## CsKGeTeS₂ (space group C2/m)
r2SCAN+rVV10 results
electron mass (at 18° from the normal to the ab plane): 1.0 m_e
electron mass (along b): 1.1 m_e
electron mass (at 18° from a): 1.6 m_e

## Pd8GaSb2 (space group C2/m)
DFT (r2SCAN) results
permittivity at 633 nm (ε1): -5.8
permittivity at 633 nm (ε2): 19

## Hf₂Ga₂Al (space group C2/m)
DFT (r2SCAN) results
mean interband ε2 from 800 to 2500 nm: 30

## Ta₅MnRu₆ (space group Immm)
DFT (r2SCAN) results
magnetisation: 0.37 T
spin polarisation at Fermi level: 59 %

## Gd₃CuAl₃Ge₂ (space group P6̄2m)
DFT (r2SCAN) results
nearest neighbours (Cu–Al): 2.65 Å
nearest neighbours (Al–Ge): 2.79 Å
nearest neighbours (Gd–Cu): 2.84 Å

## PbGeTe₂ (space group R3̄m)
r2SCAN+rVV10 shifted to the HSE06 gap results
calculated onset above band gap: 0.12 eV
onset of direct absorption at 10 per μm: 1.30 eV
direct absorption at 589 nm: 170 per μm
efficiency of an ideal solar cell 0.5 μm thick by direct absorption: 27.1 %

## AgPb2PuO6 (space group R3)
r2SCAN+U results
energy above hull: 163 meV/atom
density: 9.31 g/cm³

## WPd2Cu (space group P4/mmm)
DFT (r2SCAN) results
field gradient Vzz (Cu): 1.73 ×10²¹ V/m²
field gradient's asymmetry (Cu): 0.00
quadrupole coupling size (Cu): 9.21 MHz
highest NQR line (Cu): 4.61 MHz

## Al₂C (space group P6₃/mmc)
r2SCAN shifted to the HSE06 gap results
refractive index at long wavelengths: 3.53
electronic permittivity: 12.5
refractive index at 589 nm: 4.27
birefringence at long wavelengths: 0.260
birefringence at 589 nm: 0.183
onset of direct absorption at 1 per μm: 1.17 eV

## NaNdO₂ (space group I4₁/amd)
DFT (r2SCAN) results
hole mass (in the ab plane): 0.67 m_e
hole mass (along c): 45 m_e

## BaPtO3 (space group P63mc)
DFT (r2SCAN) results
electron mass (in the ab plane): 4.3 m_e
electron mass (along c): 1.1 m_e

## MgFe₄P₁₂ (space group Im3̄)
DFT (r2SCAN) results
volume: 13.7 Å³ per atom

## BaInAsO (space group Pmc2₁)
r2SCAN+rVV10 results
calculated least direct gap: 1.00 eV

## Pb₂GdSbO₆ (space group C2/m)
DFT (r2SCAN) results
mean Bader basin volume (Pb): 21.1 Å³
mean Bader basin volume (Gd): 14.0 Å³
mean Bader basin volume (Sb): 8.8 Å³
mean Bader basin volume (O): 13.6 Å³

## TlMgInCl₆ (space group P3̄1c)
r2SCAN+rVV10 results
nearest neighbours (Mg–Cl): 2.50 Å
nearest neighbours (In–Cl): 2.53 Å
nearest neighbours (Tl–Cl): 3.16 Å

## Zr₅AuZn₄ (space group P4/mmm)
DFT (r2SCAN) results
bulk modulus: 119 GPa